Simulation summary

Within DFT (r2SCAN), trigonal SnInCuPtIrHf3Sb in P3m1 is found to have a bulk modulus K of 142 GPa.
hexagonal CuY3SiS7 in P63 was studied in DFT (r2SCAN), where its bulk modulus K equals 73 GPa.
SrBiZnVO6 in Pnma was studied in DFT (r2SCAN), where its bulk modulus K equals 68 GPa.
Within DFT (r2SCAN), monoclinic Ti2Th2AlRbO10 in P21/c is found to have a bulk modulus K of 93 GPa.
hexagonal BiPtLi in P63/mmc was studied in r²SCAN+rVV10, where its bulk modulus K equals 91 GPa.
Zr2Mo2C3 in C2/m was studied in DFT (r2SCAN), where its bulk modulus K equals 217 GPa.
Within r²SCAN+rVV10, cubic Cu3NbPo4 in P-43m is found to have a bulk modulus K of 36 GPa.
Within r²SCAN+rVV10, triclinic FeW4N70Br in P1 is found to have a bulk modulus K of 13 GPa.
Within DFT (r2SCAN), Ac3BSe6 in Cmc21 is found to have a bulk modulus K of 49 GPa.
rhombohedral Ni18Fe3Li2B6 in R-3m was studied in DFT (r2SCAN), where its bulk modulus K equals 206 GPa.
kappa-NiMo4Hf9 was studied in DFT (r2SCAN), where its bulk modulus K equals 148 GPa.
Within r²SCAN+rVV10, KPtVO4 in C2/m is found to have a bulk modulus K of 31 GPa.
Within DFT (r2SCAN), hexagonal ReBaO3 in P63/mmc is found to have a bulk modulus K of 157 GPa.
Sc5Hf5C2N8 in R-3m was studied in DFT (r2SCAN), where its bulk modulus K equals 237 GPa.
trigonal B14As3P11 in P3m1 was studied in r²SCAN+rVV10, where its bulk modulus K equals 165 GPa.
tetragonal ScLu4Gd3H8O8 in P-4m2 was studied in DFT (r2SCAN), where its bulk modulus K equals 139 GPa.
orthorhombic HfGe2 in Amm2 was studied in DFT (r2SCAN), where its bulk modulus K equals 120 GPa.
CaThBi2 in P4/mmm was studied in DFT (r2SCAN), where its bulk modulus K equals 55 GPa.
tetragonal GdLiSi2N4 in I-4 was studied in DFT (r2SCAN), where its bulk modulus K equals 145 GPa.
triclinic FeRb2Si3O9 in P-1 was studied in r²SCAN+U, where its bulk modulus K equals 73 GPa.
Within DFT (r2SCAN), tetragonal SnPdPt2 in P4/mmm is found to have a bulk modulus K of 204 GPa.
Within r²SCAN+U, ZnFe2(SeO3)4 in Pc is found to have a bulk modulus K of 53 GPa.
CoSc9Ga2Ta3Nb9O48 in P1 was studied in DFT (r2SCAN), where its bulk modulus K equals 190 GPa.
Within DFT (r2SCAN), Zr2CoAl3 in R-3m is found to have a bulk modulus K of 125 GPa.